First-principles data

Calculations on Mg2PbZnTe4 (space group Pm) (+1% uniaxial strain along [100]) with PET-MAD-S 1.6 (machine-learned potential) yield a strain-induced change in total energy of 0.329 meV/atom and a longitudinal stress in uniaxial tension (+) or compression (−) of 0.316 GPa.